{"formula": "AgPdF4", "sg": "P21/c", "xc": "DFT (r2SCAN)", "C44 [GPa]": 24.1, "C55 [GPa]": 14.1, "C66 [GPa]": 33.3, "C15 [GPa]": 10.7, "C25 [GPa]": 6.3, "C35 [GPa]": 16.1}
{"formula": "Sc2CoGa", "sg": "P4/mmm, #123", "xc": "DFT (r2SCAN)", "C11 [GPa]": 155, "C12 [GPa]": 61.6, "C13 [GPa]": 62.7, "C33 [GPa]": 149, "C44 [GPa]": 78.5, "C66 [GPa]": 74.3}
{"formula": "SrVOF5", "sg": "Pbcm", "xc": "DFT (r2SCAN)", "remark": "elastically unstable", "C44 [GPa]": 25.2, "C55 [GPa]": -15.4, "C66 [GPa]": 6.2}
{"formula": "Mg2Ga2Se2S3", "sg": "P-3m1, #164", "xc": "r2SCAN+rVV10", "C11 [GPa]": 112, "C12 [GPa]": 37.8, "C13 [GPa]": 14.4, "C33 [GPa]": 57.1, "C44 [GPa]": 14.5, "C14 [GPa]": 1.8}